DFT results

tetragonal Al2 Fe1 Ir2 Pd1 Ti2 (P4̄m2), (001) biaxial strain, ε = -1% by PBEsol+DMFT -> largest lasting moment of a d shell in the paramagnet 0.615 μB, largest instantaneous moment of a d shell 1.768 μB, mass enhancement of the quasiparticles 1.465
MgLaMn2Al (F222) by PBEsol+DMFT -> largest lasting moment of a d shell in the paramagnet 1.648 μB, largest instantaneous moment of a d shell 2.505 μB, mass enhancement of the quasiparticles 2.933
triclinic F4 N2 Nb1 (P1̄) by PBEsol+DMFT -> largest lasting moment of a d shell in the paramagnet 0.974 μB, largest instantaneous moment of a d shell 1.369 μB
monoclinic sodium nickel zinc oxide Na₂NiZnO₄ (P2/m), uniaxial strain ε = -2.4% along [100] by PBEsol+DMFT -> largest lasting moment of a d shell in the paramagnet 0.363 μB, largest instantaneous moment of a d shell 1.228 μB, mass enhancement of the quasiparticles 1.363
trigonal C4 Ge3 Ti1 (P3m1) by PBEsol+DMFT -> largest lasting moment of a d shell in the paramagnet 0.000 μB, largest instantaneous moment of a d shell 1.454 μB
Ti2GaGe3 (Amm2), +1.6% biaxial strain in the (001) plane by PBEsol+DMFT -> largest lasting moment of a d shell in the paramagnet 0.097 μB, largest instantaneous moment of a d shell 1.640 μB, mass enhancement of the quasiparticles 1.136
orthorhombic zirconium niobium nitride Zr₂NbN₃ (Immm) by PBEsol+DMFT -> largest lasting moment of a d shell in the paramagnet 0.130 μB, largest instantaneous moment of a d shell 1.613 μB, mass enhancement of the quasiparticles 1.071
La2NiP2 (I4/mmm), -1.5% biaxial strain in the (100) plane by PBEsol+DMFT -> largest lasting moment of a d shell in the paramagnet 0.112 μB, largest instantaneous moment of a d shell 0.976 μB, mass enhancement of the quasiparticles 1.217
tetragonal intermetallic Ti₃Mn₂Fe (P4/mmm), (001) biaxial strain, ε = -3% by PBEsol+DMFT -> largest lasting moment of a d shell in the paramagnet 0.361 μB, largest instantaneous moment of a d shell 1.902 μB, mass enhancement of the quasiparticles 1.342
TiAu5 (Cmmm) by PBEsol+DMFT -> largest lasting moment of a d shell in the paramagnet 0.666 μB, largest instantaneous moment of a d shell 1.735 μB, mass enhancement of the quasiparticles 1.443
orthorhombic Ca2 Co4 Ge1 Sb1 Si2 (Amm2) by PBEsol+DMFT -> largest lasting moment of a d shell in the paramagnet 0.153 μB, largest instantaneous moment of a d shell 1.369 μB, mass enhancement of the quasiparticles 1.308
cubic intermetallic CoCu₄In (F4̄3m) by PBEsol+DMFT (remark: not the ground state) -> largest lasting moment of a d shell in the paramagnet 1.183 μB, largest instantaneous moment of a d shell 1.688 μB, mass enhancement of the quasiparticles 3.117
tetragonal intermetallic MoRh₃Zn₂ (P4/mmm) by PBEsol+DMFT -> largest lasting moment of a d shell in the paramagnet 0.120 μB, largest instantaneous moment of a d shell 1.787 μB, mass enhancement of the quasiparticles 1.147
monoclinic zinc nickel oxide Zn₅NiO₆ (C2/m), [100], [010] shear strain component = +1.5% by PBEsol+DMFT -> largest lasting moment of a d shell in the paramagnet 1.887 μB, largest instantaneous moment of a d shell 1.915 μB
CuAl2-type Ta₂Ni by PBEsol+DMFT -> largest lasting moment of a d shell in the paramagnet 0.032 μB, largest instantaneous moment of a d shell 1.083 μB, mass enhancement of the quasiparticles 1.052
orthorhombic intermetallic LaCoPt₂Al₂ (Cccm) by PBEsol+DMFT -> largest lasting moment of a d shell in the paramagnet 0.177 μB, largest instantaneous moment of a d shell 1.421 μB, mass enhancement of the quasiparticles 1.249
monoclinic Cl4 Mo1 O1 Tl1 (C2) by PBEsol+DMFT -> largest lasting moment of a d shell in the paramagnet 0.897 μB, largest instantaneous moment of a d shell 1.716 μB
trigonal C1 Hf2 N3 Ti2 (P3̄m1) by PBEsol+DMFT -> largest lasting moment of a d shell in the paramagnet 0.073 μB, largest instantaneous moment of a d shell 1.407 μB, mass enhancement of the quasiparticles 1.090
tetragonal intermetallic Pd₂AgGa (P4/mmm) by PBEsol+DMFT -> largest lasting moment of a d shell in the paramagnet 0.009 μB, largest instantaneous moment of a d shell 0.680 μB, mass enhancement of the quasiparticles 1.017
tetragonal P2 Si2 Ta1 V1 (P4mm) by PBEsol+DMFT -> largest lasting moment of a d shell in the paramagnet 0.059 μB, largest instantaneous moment of a d shell 1.784 μB, mass enhancement of the quasiparticles 1.098
orthorhombic As1 Cu1 S1 (Pmn2₁), using the NiAsS cell parameters by PBEsol+DMFT -> largest lasting moment of a d shell in the paramagnet 0.009 μB, largest instantaneous moment of a d shell 0.495 μB, mass enhancement of the quasiparticles 1.006
L12 TiCo₃ by PBEsol+DMFT -> largest lasting moment of a d shell in the paramagnet 0.375 μB, largest instantaneous moment of a d shell 1.617 μB, mass enhancement of the quasiparticles 1.701
hexagonal titanium tungsten nitride TiW₂N₃ (P6₃mc) by PBEsol+DMFT -> largest lasting moment of a d shell in the paramagnet 0.070 μB, largest instantaneous moment of a d shell 1.365 μB, mass enhancement of the quasiparticles 1.020
FeCo4Mn (P3m1) by PBEsol+DMFT -> largest lasting moment of a d shell in the paramagnet 2.430 μB, largest instantaneous moment of a d shell 3.016 μB